First-principles data

[DFT (PBEsol)] Ba2CdWO6 in No. 225, in the unit cell of Ba2CoWO6: mean nearest-neighbour distance = 2.100 Å, average Cd-site bond length (6 nearest neighbors) = 2.133 Å
[DFT (PBEsol)] ordered Sn0.75Ge0.25Te in No. 160, uniaxial ε_[11-20] = -3.6%, ε⊥ = 0: mean nearest-neighbour distance = 2.937 Å, minimum distance from Ge to its nearest neighbors = 2.852 Å, maximum first-shell Ge–neighbour separation r_max = 2.863 Å